## rhombohedral K2Zr(BO3)2 [R-3m], point defect Al_Zr
r²SCAN with HSE06 band edges results
remark: further charges may be stable
emission width at 300 K (electron capture at charge 0): 0.83 eV